Calculated properties

r²SCAN gives vacancy-mediated Sb diffusion in Al3 Ru2 [I4/mmm] (on Al's site, paired with a vacancy of Al) a Q$_{Bader}$(Sb), lowest-energy state of 0.31 e, a Sb magnetic moment in the lowest-energy configuration of 0 Bohr magnetons, a defect relaxation volume in the ground state of 0.0 Å3, a minimum Sb-Ru distance in the ground state of 2.61 Å and a minimum Sb-Al distance in the ground state of 2.94 Å.
r²SCAN predicts that a S-on-Sb substitution in zinc-blende GaSb [F$\bar{4}$3m] (charge +1, atom: Sb with 4 Ga at 2.65 to 2.68 Å, 4.3 Å from the defect) has a ground-state Bader charge of Sb of -0.31 e and a change in Sb Bader charge relative to the perfect crystal of 0.00 e.
r²SCAN gives Sb-for-Zr substitution in amorphous ZrB$_2$ (mean over sites) (remark: a learned potential made the glass) a net Bader charge of Sb of 0.10 e, an atoms-in-molecules (AIM) volume of Sb of 20.5 Å3, a magnetic moment of the antimony atom, m(Sb) of 0 Bohr magnetons and a shortest interatomic distance from Sb of 2.39 Å.
r2SCAN on r2SCAN+rVV10 geometries gives a Sb atom (in Br2Sb; bonded to 2 Br, and to O of the surface) of the adsorbed product of the step O-H* + SbBr3 → O-SbBr2* + HBr on α-cristobalite SiO2(101) with 4.9 single silanols per nm² (coverage 0.61 per nm²) (remark: the product may have lower forms) a ground-state Bader charge of Sb of 1.69 e.
r²SCAN predicts that an added Sb atom in Ni1 Si2 [Fm$\bar{3}$m] (having taken the site of one Si, which it pushed off) has a Sb Bader charge of 0.31 e, a Sb site moment, m(Sb) of 0 Bohr magnetons, a V$_{rel}$ of 32.6 Å3, a shortest Sb-Ni interatomic distance of 2.49 Å and a shortest Sb-Si interatomic distance of 2.80 Å.
r²SCAN gives Sb on Nb's site in NbAl3 [I4/mmm] a Sb Bader charge of -1.82 e, a Sb site moment, m(Sb) of 0 Bohr magnetons, a V$_{rel}$ of 15.2 Å3 and a shortest Sb-Al interatomic distance of 2.73 Å.
r²SCAN predicts that Sb on Ru's site in RuSi [Pm-3m] has a Sb Bader charge of 0.12 e, a Sb site moment, m(Sb) of 0 Bohr magnetons, a V$_{rel}$ of 14.3 Å3, a shortest Sb-Si interatomic distance of 2.69 Å and a shortest Sb-Ru interatomic distance of 2.92 Å.